Calculated properties

r²SCAN run on (100)-oriented anatase-type SnO2 surface, 6.0-Å-thick slab (remark: doubtful: it includes the strain energy of another functional's geometry) finished: E_surf = 1.27 J/m²
PET-MAD-S 1.6 (machine-learned potential) run on Hg2ZnSeTe2 (space group Imm2), (100) surface, 8.8 Å film finished: E_surf = 0.21 J/m²
WC run on (110)-oriented rock-salt TiN surface (space group Fm-3m), 6.0-Å-thick slab (remark: doubtful: it includes the strain energy of another functional's geometry) finished: E_surf = 3.01 J/m²
r2SCAN+rVV10 run on (10-10)-oriented wurtzite AlN surface, 10.8-Å-thick slab (remark: doubtful: it includes the strain energy of another functional's geometry) finished: E_surf = 2.61 J/m²
LDA run on (001)-oriented rock-salt SnTe surface (space group Fm-3m), 19.2-Å-thick slab finished: E_surf = 0.30 J/m²
GGA-PBEsol run on Cs2Ga2Br3Cl3 (space group Fmm2), (110) surface, 15.0 Å film finished: E_surf = 0.15 J/m²
MACE-MPA-0 (machine-learned potential) run on (010)-oriented FePdNi surface (space group Imm2), 5.3-Å-thick slab finished: E_surf = 1.98 J/m²
revPBE+D3(BJ) run on (11-20)-oriented ilmenite MgSnO3 surface, 8.0-Å-thick slab (remark: doubtful: it includes the strain energy of another functional's geometry) finished: E_surf = 1.96 J/m²
GGA-PBE run on (001)-oriented orthorhombic PtSi surface, 14.8-Å-thick slab (remark: doubtful: it includes the strain energy of another functional's geometry) finished: E_surf = 1.43 J/m²
r²SCAN run on (11-20)-oriented NaHFCl surface (space group R3m), 10.2-Å-thick slab finished: E_surf = 0.14 J/m²
GGA-PBEsol run on (100)-oriented ScVB2 surface (space group Pmn21), 6.1-Å-thick slab finished: E_surf = 2.79 J/m²
MACE-MPA-0 (machine-learned potential) run on (11-20)-oriented rhombohedral Bi surface, 18.1-Å-thick slab finished: E_surf = 0.31 J/m² [measured: Bi (phase not stated): mean surface energy = 0.521 J/m² (512 K, in vacuum or argon)]
GGA-PBE run on (001)-oriented B20 CoSi surface, 6.6-Å-thick slab (remark: doubtful: it includes the strain energy of another functional's geometry) finished: E_surf = 1.86 J/m²
GGA-PBE run on (010)-oriented HFeSe2 surface (space group Pnnm), 5.9-Å-thick slab finished: E_surf = 0.25 J/m²
LDA run on (0001)-oriented WRh3 surface (space group P63/mmc), 6.5-Å-thick slab (remark: doubtful: it includes the strain energy of another functional's geometry) finished: E_surf = 3.00 J/m²
PW91+U run on (110)-oriented chalcopyrite CuAlS2 surface, 5.7-Å-thick slab (remark: doubtful: it includes the strain energy of another functional's geometry) finished: E_surf = 0.56 J/m²
EAM (force field) run on (111)-oriented fcc Al surface, 6.9-Å-thick slab finished: E_surf = 0.87 J/m² [measured: Al (Fm-3m): mean surface energy = 1.14 J/m² (at 23-32% of melting temperature, possibly oxidized surface, void annealing)]
LAK run on wurtzite CdS (space group P63mc), (11-20) surface, 4.1 Å film (remark: doubtful: it includes the strain energy of another functional's geometry) finished: E_surf = 0.43 J/m²
r²SCAN run on (11-20)-oriented InGa4As5 surface (space group R3m), 6.1-Å-thick slab (remark: doubtful: it includes the strain energy of another functional's geometry) finished: E_surf = 0.69 J/m²
GGA-PBEsol run on (10-10)-oriented TiMoN2 surface (space group P-3m1), 9.9-Å-thick slab (remark: doubtful: it includes the strain energy of another functional's geometry) finished: E_surf = 2.16 J/m²
PET-MAD-S 1.6 (machine-learned potential) run on (110)-oriented half-Heusler LuAuSn surface, 11.6-Å-thick slab finished: E_surf = 1.37 J/m²
SevenNet-l3i5 (machine-learned potential) run on (010)-oriented HfTiSi4 surface (space group Amm2), 3.6-Å-thick slab finished: E_surf = 1.94 J/m²
r²SCAN run on (0001)-oriented VAlO3 surface (space group R-3), 13.6-Å-thick slab (remark: doubtful: it includes the strain energy of another functional's geometry) finished: E_surf = 1.89 J/m²
r2SCAN+rVV10 run on (110)-oriented c-BN surface, 15.3-Å-thick slab (remark: doubtful: it includes the strain energy of another functional's geometry) finished: E_surf = 3.31 J/m²
PET-OMat-S (machine-learned potential) run on (110)-oriented TiCrN2 surface (space group P4/mmm), 8.4-Å-thick slab finished: E_surf = 0.88 J/m²
GGA-PBE run on TaP4 (space group P4/mmm), (101) surface, 5.4 Å film (remark: doubtful: it includes the strain energy of another functional's geometry) finished: E_surf = 0.59 J/m²
GGA-PBE run on (11-20)-oriented MgZn4Te5 surface (space group R3m), 6.6-Å-thick slab finished: E_surf = 0.26 J/m²
GGA-PBEsol run on (111)-oriented Pd surface (space group Fm-3m), 15.7-Å-thick slab finished: E_surf = 1.69 J/m² [measured: Pd (fcc, Fm-3m): mean surface energy = 2.1 J/m²]
r²SCAN run on (010)-oriented In2GaAsP2 surface (space group Cc), 6.2-Å-thick slab finished: E_surf = 0.72 J/m²
LDA run on (10-10)-oriented wurtzite ZnO surface, 8.5-Å-thick slab (remark: doubtful: it includes the strain energy of another functional's geometry) finished: E_surf = 1.04 J/m²
LDA run on (010)-oriented Rh2SiGe surface (space group Pmc21), 19.3-Å-thick slab (remark: doubtful: it includes the strain energy of another functional's geometry) finished: E_surf = 2.56 J/m²
GGA-PBEsol run on (001)-oriented CrB-type NbB surface, 7.9-Å-thick slab (remark: doubtful: it includes the strain energy of another functional's geometry) finished: E_surf = 3.56 J/m²